DFT results

LaO6Sc2Y in I-42m, #121
functional: GGA-PBEsol
remark: doubtful
orientationally averaged effective hole mass (harmonic average): 1.009 m_0

MoSe4W, nanosheet
functional: r²SCAN
remark: doubtful: the gap is so narrow that the bands may be crossed or inverted
calculated band gap: 0.04 eV